First-principles data

At the PBEsol level, LiBiTeO6 [Imma] (+0.5% biaxial strain in the (001) plane) (remark: doubtful: the gap is so narrow that the bands may be inverted) shows a direction-averaged hole mass m$_{h}$ (harmonic mean) of 2.583 m0.
At the MS2 level, TiSiO4 [P2/c] (at 16 GPa) (remark: doubtful) shows a direction-averaged hole mass m$_{h}$ (harmonic mean) of 1.548 m0.
According to PBE, Rb2Se [P63/mmc] (at 0.5 GPa) has a direction-averaged hole mass m$_{h}$ (harmonic mean) of 0.611 m0.
According to r2SCAN+D3(BJ), AuBr [P42/ncm] (+1.2% biaxial strain in the (001) plane) has a direction-averaged hole mass m$_{h}$ (harmonic mean) of 0.680 m0, a strain energy E$_{s}$ of 0.619 meV per atom and a half-trace of the in-plane stress tensor (compression negative) of 0.310 GPa.
At the PBEsol level, rock-salt strontium telluride shows a direction-averaged hole mass m$_{h}$ (harmonic mean) of 0.326 m0.
At the PBE level, MgZn$_{2}$O$_{3}$ [Cm, No. 8] (+2.4% [100] uniaxial strain, lateral dimensions fixed) (remark: doubtful: the differences between the cells may be largely numerical noise or rounding) shows a direction-averaged hole mass m$_{h}$ (harmonic mean) of 0.742 m0.
According to r²SCAN, ordered In$_{0.6}$Al$_{0.4}$N [R3m, No. 160] has a direction-averaged hole mass m$_{h}$ (harmonic mean) of 0.364 m0.
According to LAK, Cs$_{2}$CdPbBr$_{6}$ [Fm-3m, No. 225] (+2% biaxial strain parallel to (001)) has a direction-averaged hole mass m$_{h}$ (harmonic mean) of 0.532 m0.
According to r²SCAN, Tl$_{3}$GeF$_{7}$ [P4/mbm, No. 127] (+0.8% biaxial strain parallel to (001)) has a direction-averaged hole mass m$_{h}$ (harmonic mean) of 1.194 m0, a strain energy E$_{s}$ of 0.041 meV per atom and a half-trace of the in-plane stress tensor (compression negative) of 0.369 GPa.
According to revTPSS, CdSn2O5 [Cmcm] (remark: doubtful) has a direction-averaged hole mass m$_{h}$ (harmonic mean) of 1.270 m0.
At the GLLB-SC level, rhombohedral barium titanate [R3m, No. 160] (-3% biaxial strain parallel to (0001)) (remark: doubtful: the result may have an error that comes from the set-up or the analysis) shows a direction-averaged hole mass m$_{h}$ (harmonic mean) of 1.282 m0.
At the WC level, ScInGaN$_{3}$ [P3m1, No. 156] (-1.6% biaxial strain parallel to (10-10)) (remark: doubtful) shows a direction-averaged hole mass m$_{h}$ (harmonic mean) of 0.665 m0.
According to LDA, hexagonal diamond silicon [P6$_{3}$/mmc, No. 194] (+0.5% biaxial strain parallel to (10-10)) (remark: doubtful: the gap is so narrow that the bands may be inverted) has a direction-averaged hole mass m$_{h}$ (harmonic mean) of 0.266 m0. Experiment gives unstrained Si (phase not stated) a hole mass of 0.16 m_e (smallest effective mass).
At the non-SCC DFTB+LJ (tight binding) level, C$_{5}$Si [P3m1, No. 156] (+1.5% biaxial (0001) strain at constant perpendicular cell length) shows a direction-averaged hole mass m$_{h}$ (harmonic mean) of 0.508 m0, a strain energy E$_{s}$ of 6.138 meV per atom and a half-trace of the in-plane stress tensor (compression negative) of 8.171 GPa.
According to r²SCAN, In$_{5}$GaAl$_{2}$N$_{8}$ [Cm, No. 8] (-3.6% biaxial strain parallel to (001)) has a direction-averaged hole mass m$_{h}$ (harmonic mean) of 0.397 m0, a strain energy E$_{s}$ of 32.06 meV per atom and a half-trace of the in-plane stress tensor (compression negative) of -10.59 GPa.
According to GLLB-SC, Pb$_{2}$SbBr [P3m1, No. 156] (+0.75% biaxial strain parallel to (0001)) (remark: doubtful) has a direction-averaged hole mass m$_{h}$ (harmonic mean) of 1.008 m0.
According to WC, PbSrTi2O6 [P4/mmm] has a direction-averaged hole mass m$_{h}$ (harmonic mean) of 0.488 m0.
At the r²SCAN level, K$_{4}$CdP$_{2}$ [R-3m, No. 166] (+0.8% [11-20] uniaxial strain) (remark: doubtful) shows a direction-averaged hole mass m$_{h}$ (harmonic mean) of 2.345 m0.
At the GLLB-SC level, ZrGe3O8 [C222] (+1% biaxial strain in the (001) plane) shows a direction-averaged hole mass m$_{h}$ (harmonic mean) of 3.371 m0.
According to PBE, Hf$_{2}$ZrS$_{6}$ [R-3, No. 148] (+2.25% biaxial strain parallel to (0001)) has a direction-averaged hole mass m$_{h}$ (harmonic mean) of 0.696 m0.
According to TPSS, SnGe$_{2}$O$_{6}$ [C2, No. 5] (+2.4% biaxial (001) strain at constant perpendicular cell length) (remark: doubtful) has a direction-averaged hole mass m$_{h}$ (harmonic mean) of 4.707 m0.
According to LDA, SnSiTe$_{2}$F$_{2}$ [Pmn2$_{1}$, No. 31] has a direction-averaged hole mass m$_{h}$ (harmonic mean) of 0.597 m0.
According to PBE, ordered Ge$_{0.25}$Si$_{0.75}$O$_{2}$ [Cmmm, No. 65] (-1.6% biaxial strain parallel to (001)) has a direction-averaged hole mass m$_{h}$ (harmonic mean) of 1.223 m0.
At the LDA level, InGa3Se2S2 [P3m1] (+1% uniaxial strain along [11-20]) shows a direction-averaged hole mass m$_{h}$ (harmonic mean) of 0.213 m0.